Calculated properties

Formula & Symmetry & Case & Method & Remark & Result \\
\hline
Zr₂NbWC₄ & C2/m & uniaxially strained by -2.4% along [100] & r2SCAN & - & near-Fermi-level density of states (DOS, window half-width ≈ 0.2 eV) 0.341 states/eV per atom; strain-induced change in total energy 10.02 meV/atom; applied uniaxial stress (σ > 0 for tension) -11.00 GPa \\
Hf₂WCrN₂ & P4mm & - & PBEsol & - & near-Fermi-level density of states (DOS, window half-width ≈ 0.2 eV) 0.456 states/eV per atom \\
Ta₃S₄ & C2/m & uniaxially strained by -1% along [100] & PBE & - & near-Fermi-level density of states (DOS, window half-width ≈ 0.2 eV) 0.428 states/eV per atom; strain-induced change in total energy 0.790 meV/atom; applied uniaxial stress (σ > 0 for tension) -1.395 GPa \\
zinc-blende GaBi & F-43m & - & LDA & - & near-Fermi-level density of states (DOS, window half-width ≈ 0.2 eV) 0.139 states/eV per atom \\
Te & Pm3̄m & - & AM05 & - & near-Fermi-level density of states (DOS, window half-width ≈ 0.2 eV) 0.576 states/eV per atom; average Fermi velocity 15.44 10⁵ m/s \\
TaSn & P6₃/mmc & - & PBE & - & near-Fermi-level density of states (DOS, window half-width ≈ 0.2 eV) 1.015 states/eV per atom \\
GeV₃C₃Sn & Pmm2 & pressure: 6 GPa & PBEsol & - & near-Fermi-level density of states (DOS, window half-width ≈ 0.2 eV) 0.503 states/eV per atom \\
Li₂Sn₂C₃ & R3m & +1.6% (0001) biaxial strain & PBE & - & near-Fermi-level density of states (DOS, window half-width ≈ 0.2 eV) 0.369 states/eV per atom; strain-induced change in total energy 4.542 meV/atom; mean in-plane stress (negative in compression) 2.886 GPa \\
HfZrTi2N4 & Cmmm & - & TPSS & - & near-Fermi-level density of states (DOS, window half-width ≈ 0.2 eV) 0.418 states/eV per atom \\
ZrMoS₄ & P6̄m2 & - & r2SCAN & doubtful & near-Fermi-level density of states (DOS, window half-width ≈ 0.2 eV) 0.146 states/eV per atom \\
Ti4Si3Ge & P2/m & +2.4% biaxial strain in the (001) plane & revPBE & - & near-Fermi-level density of states (DOS, window half-width ≈ 0.2 eV) 0.588 states/eV per atom; strain-induced change in total energy 8.143 meV/atom; mean in-plane stress (negative in compression) 3.166 GPa \\
HfZr3N4 & C2/m & +0.8% uniaxial strain along [010] & r2SCAN & - & near-Fermi-level density of states (DOS, window half-width ≈ 0.2 eV) 0.305 states/eV per atom; strain-induced change in total energy 0.853 meV/atom; applied uniaxial stress (σ > 0 for tension) 2.922 GPa \\
B2 RuAl & Pm-3m & +2% biaxial strain in the (111) plane & rev-vdW-DF2 & - & near-Fermi-level density of states (DOS, window half-width ≈ 0.2 eV) 0.833 states/eV per atom; average Fermi velocity 5.326 10⁵ m/s; strain-induced change in total energy 13.42 meV/atom; mean in-plane stress (negative in compression) 7.673 GPa \\
InAlBi2 & P3m1 & - & PBEsol & doubtful & near-Fermi-level density of states (DOS, window half-width ≈ 0.2 eV) 0.039 states/eV per atom \\
TaZr2N3 & I4/mmm & - & r2SCAN & - & near-Fermi-level density of states (DOS, window half-width ≈ 0.2 eV) 0.351 states/eV per atom \\
NiGe & Pm3̄m & - & LAK & - & near-Fermi-level density of states (DOS, window half-width ≈ 0.2 eV) 0.455 states/eV per atom; average Fermi velocity 7.028 10⁵ m/s \\
Ti₆GaSn & P6̄m2 & - & r2SCAN & doubtful & near-Fermi-level density of states (DOS, window half-width ≈ 0.2 eV) 0.691 states/eV per atom \\
ZrNbN₂ & P4/mmm & - & PBE & - & near-Fermi-level density of states (DOS, window half-width ≈ 0.2 eV) 0.446 states/eV per atom; average Fermi velocity 8.182 10⁵ m/s \\
CoTe2 & - & sheet, +2% biaxial strain in its plane & MS2 & - & near-Fermi-level density of states (DOS, window half-width ≈ 0.2 eV) 0.738 states/eV per atom \\
Li₂CdPb & P6̄m2 & - & WC & - & near-Fermi-level density of states (DOS, window half-width ≈ 0.2 eV) 0.459 states/eV per atom; average Fermi velocity 8.732 10⁵ m/s \\
Mo₃Mn₃Sn₂ & Pm & - & PBEsol & - & near-Fermi-level density of states (DOS, window half-width ≈ 0.2 eV) 0.828 states/eV per atom \\
Li₂IrOsO₆ & R3̄ & - & PBEsol & - & near-Fermi-level density of states (DOS, window half-width ≈ 0.2 eV) 0.433 states/eV per atom \\
A15 V₃Ga & - & +2.25% shear, axes [110] and [001] & LDA & - & near-Fermi-level density of states (DOS, window half-width ≈ 0.2 eV) 1.804 states/eV per atom \\
Ge2C3 & R3m & -0.75% biaxial strain in the (0001) plane & r²SCAN+rVV10 & - & near-Fermi-level density of states (DOS, window half-width ≈ 0.2 eV) 0.119 states/eV per atom; strain-induced change in total energy 1.805 meV/atom; mean in-plane stress (negative in compression) -3.247 GPa \\